monoclinic ZrO2 (space group P21/c, No. 14), complex of an oxygen vacancy defect and carbon at the oxygen position, charge -1, spin 1/2, on the O site with 4 Zr at a mean 2.21 Å and the O site with 3 Zr at a mean 2.09 Å, about C1 symmetry, nucleus: Zr with 7 O at 2.06 to 2.28 Å, 3.39 Å from the atom with the most spin by r2SCAN on HSE06 geometries (remark: hardly checked against measurements for such a metal; the orbital term is left out, and may be large; the isotropic part lacks core polarization; in a test radical the isotropic part was over 25% off the all-electron value) → axial ⁹¹Zr hyperfine coupling b (A∥ = a + 2b) -0.43 MHz
Hf1 O4 Zr1 (space group Pc, No. 7), carbon at the oxygen position, polar orthorhombic phase, Hf and Zr in alternate (001) planes, charge +3, spin 1/2, on the O site with 2 Hf and 2 Zr at a mean 2.19 Å, about C1 symmetry, nucleus: Zr with 6 O at 2.06 to 2.19 Å and 1 C at 2.32 Å, 2.32 Å from the atom with the most spin by DD-PBE0 on HSE06 geometries (remark: the isotropic part lacks core polarization) → axial ⁹¹Zr hyperfine coupling b (A∥ = a + 2b) -5.82 MHz